When orthorhombic YZrNi2H6 (Amm2) is calculated with r²SCAN, the highest Γ-point phonon frequency without LO–TO splitting is 1400 cm^-1, the lowest optic-mode frequency ω_opt,min is 124 cm^-1 and the frequency of H vibrating in phase with its periodic images is 1090 cm^-1.
When K2LiCuF6 (Fm-3m) is calculated with harmonic phonons (r2SCAN, with PBEsol's Born charges), the softest optical mode frequency at the Γ point (r2SCAN, negative for an unstable mode) is 107 cm^-1, the r2SCAN maximum zone-center phonon frequency without the nonanalytic correction is 509 cm^-1, the DFT (r2SCAN) frequency of the lowest-lying period-doubling lattice mode (imaginary taken as negative) is 79 cm^-1, the frequency of the leading phonon instability in r²SCAN (negative, 0 if no mode is unstable) is 0 cm^-1, the phonon cutoff frequency from r2SCAN is 539 cm^-1 and the mean vibrational frequency from the r²SCAN functional is 252 cm^-1.
When orthorhombic KGeBrCl2 (Pnma) is calculated with G0W0 from r2SCAN, before the exciton, the one-shot GW bandgap before subtracting the exciton binding energy is 5.21 eV.
When orthorhombic ScZr (Pmma) is calculated with r²SCAN, the net magnetization is 0.00 μ_B/atom.
When ThP3 (P63/mmc) is calculated with r²SCAN, the average volume per atom is 21.1 Å³ per atom.
We ran r2SCAN+rVV10 on 1T''-niobium ditelluride and found that its width of the photon-energy interval showing hyperbolic behaviour is 0.00 eV, its CIELAB chroma is 1, its L* is 70, its red–green coordinate a* is 1, its CIE b* is 1 and its lowest plasma energy ħω_p over all polarisations is 1.21 eV.
When hexagonal Ca6La6O3(BO3)7F3 (P-6) is calculated with r²SCAN, the average volume per atom is 12.6 Å³ per atom.
When CsNbWO6 (P212121) is calculated with r²SCAN, the average volume per atom is 15.7 Å³ per atom.
When tetragonal PdTl2 (I4/mcm) is calculated with r2SCAN, for the best-conducting or the mean polarisation, the lowest plasmon energy ħω_p (highest-conductivity or averaged polarization) is 11.13 eV.
When Na2Cd3O4 (Cm) is calculated with HSE, the net magnetization is 0.00 μ_B/atom.
We ran r²SCAN on tetragonal potassium tetraperoxovanadate (I-42m) and found that its total (electronic + ionic) dielectric constant is 9.4.
We ran HSE on ScPS4 (C2/m) and found that its theoretical Eg (direct) is 2.53 eV.